Computed values

At the optB88-vdW level, RuPt5Ag4Cu4 (space group P1) (remark: doubtful: it includes the strain energy of another functional's geometry) shows an alloy formation enthalpy from the C2/m parent compounds Pt3Ag2Cu2 and Ru3Ag2Cu2 of 8.347 meV/atom.